DFT results

Task: estimate the LAK on r2SCAN geometries result for a Zn atom (bonded to 4 O; 3.26 Å from the defect) at interstitial H (charge -1; as a hydroxyl; nearest metals Ga at 2.4 Å, Zn at 2.4 Å, Zn at 2.8 Å, Zn at 3.0 Å and Zn at 3.1 Å) in amorphous Ga-Zn oxide (Ga:Zn = 1:5) (remark: such values missed their lab check; a learned potential made the glass; metals trap two of the electrons, and in HSE06 such forms are almost never as stable as charge +1; includes a lasting rearrangement of the glass).
Answer: QCC C_Q for Zn-67 20.9 MHz

Q: What does r2SCAN meta-GGA give for a Si vacancy near the interface of Si3N4 on Si(111) (7.0 Å into the Si from interface 1, at a site bonded to 4 Si) (remark: one site in one model; the same calculation in HSE06 missed its lab check)?
A: The thermodynamic charge-state transition energy (0/-1) from the top of the silicon valence band is 0.57 eV.

Task: estimate the PBEsol on HSE06 geometries result for B on Ga's site next to Li on Ga's site in wurtzite GaN (space group P63mc) (charge -1, spin 1/2, about C1 symmetry, nucleus: Ga with 4 N at 1.93 to 2.01 Å, 2.01 Å from the atom with the most spin) (remark: the isotropic part lacks core polarization).
Answer: isotropic hyperfine parameter a(⁶⁹Ga) -77.2 MHz and dipolar hyperfine coupling T(⁶⁹Ga) (A∥ = A_iso + 2T) -1.12 MHz

Task: estimate the rev-vdW-DF2 result for SiMe4 adsorbed on bare Pd(111) (coverage 0.95 per nm², intact) (remark: the same calculation in r2SCAN+rVV10 missed its lab check).
Answer: adsorption energy (negative if bound) -0.57 eV